Computed values

With DFT-r2SCAN, we obtain for the Ta3Hf/HfO2 interface (remark: a learned potential made the glass) a work function of the metal surface exposed by separating the interface of 3.66 eV and a W_sep (unrelaxed) of 3.32 J m-2.

With r²SCAN+rVV10 with HSE06 band edges, we obtain for Fm-3m Ag(110) on Fd-3m MgAl2O4(110) (remark: this method failed a lab check: a barrier's change between two metals on one substrate) an n-type Schottky barrier of 3.14 eV and a p-type Schottky barrier of 4.13 eV.

With r²SCAN+rVV10 with HSE06 band edges, we obtain for the F-43m GaAs(110)/P-4m2 AlInP2(100) [zincblende (110)] interface a ΔE_v (film relative to the substrate) of 0.725 eV and a ΔE_c (film relative to the substrate) of -0.156 eV. Experimentally, the interface of GaAs with In0.5Al0.5P has a valence band offset of 0.62 eV (GaAs's edge is the higher) and a conduction band offset of 0.31 eV (In0.5Al0.5P's edge is the higher).

Calculations on P21/m TiS3(001) on R-3c InF3(01-12) with r²SCAN+rVV10 yield an interface separation energy of 0.289 J m-2, a minimum atom–atom distance between film and substrate of 2.95 angstrom and an interfacial dipole energy of -0.530 eV.

With r²SCAN+rVV10 with HSE06 band edges, we obtain for Fm-3m CsH(100) on Pm-3m BaSnO3(100) a ΔE_v (film relative to the substrate) of 0.145 eV and a ΔE_c (film relative to the substrate) of 0.782 eV.

Calculations on sodium hafnate (Na2HfO3) (space group Pnma) with DFT-r2SCAN yield a net magnetic moment μ of 0.00 Bohr magnetons per atom.

Calculations on Fm-3m AgBr(100)/Fm-3m BaO(100), coincidence cell 2 with r²SCAN+rVV10 yield an interface separation energy of 0.686 J m-2, a minimum atom–atom distance between film and substrate of 2.08 angstrom and an interfacial dipole energy of 1.88 eV.

Calculations on Fm-3m Au(111) on C2/c Bi2Ti4O11(20-1), fit 2 with r²SCAN+rVV10 with HSE06 band edges (remark: this method failed a lab check: a barrier's change between two metals on one substrate) yield an n-type Schottky barrier of 1.16 eV and a p-type Schottky barrier of 2.40 eV.

Calculations on the Si0.84375Ge0.15625/Si0.90625Ge0.09375 interface, pseudomorphic on Si0.90625Ge0.09375(001) with HSE06+SOC yield a ΔE_c (second layer relative to the first layer) of -0.0283 eV, a ΔE_v (first layer relative to the second layer) of 0.0623 eV, a calculated band gap E_g of the first layer of 1.05 eV and a calculated band gap E_g of the second layer of 1.08 eV.

Calculations on Pnnm CuSe2(010)/P-4m2 InGaAs2(100) [zincblende (110)] with r²SCAN+rVV10 yield a minimum atom–atom distance between film and substrate of 2.43 angstrom and an interfacial dipole energy of 0.655 eV.

With DFT-r2SCAN, we obtain for the B20 ruthenium monosilicide(211) surface (remark: may be polar) a γ_surf of 2.51 J m-2.

Calculations on PtTa on amorphous Al2O3 with DFT-r2SCAN (remark: a learned potential made the glass) yield a work function of the metal surface exposed by separating the interface of 4.35 eV and a W_sep (unrelaxed) of 2.45 J m-2.

Calculations on the I4/mmm Rb2HgO2(110)/F-43m GaP(110) interface with r²SCAN+rVV10 with HSE06 band edges yield a ΔE_v (film relative to the substrate) of -2.06 eV and a ΔE_c (film relative to the substrate) of -0.877 eV.

With r²SCAN+rVV10, we obtain for R3m Ga3PO7(11-20)/Fm-3m RbBr(100) a minimum atom–atom distance between film and substrate of 2.34 angstrom.

Calculations on the Al0.625Ga0.375As/Ge interface, pseudomorphic on Ge(110) with HSE06+SOC yield a ΔE_v (first layer relative to the second layer) of -0.994 eV, a calculated band gap E_g of the first layer of 1.95 eV and a calculated band gap E_g of the second layer of 0.716 eV.

Calculations on the Hf2TiN2(20-1) surface (space group C2/m) with DFT-r2SCAN yield a γ_surf of 1.78 J m-2.